DFT results

r²SCAN run on Sn2Rh4Ni2B (space group I4/mmm, #139), neutral vacancy on the Sn sublattice (VSn), Sn-rich growth conditions (remark: ends as Ni on Sn's site, 4.8 Å from a vacancy of Ni) finished: formation enthalpy = 2.93 eV
r²SCAN run on PtNiSc2C (space group P4/mmm, #123), neutral vacancy on the Sc sublattice (VSc), Sc-rich growth conditions (remark: ends as Pt on Sc's site beside a vacancy of Pt) finished: formation enthalpy = 3.34 eV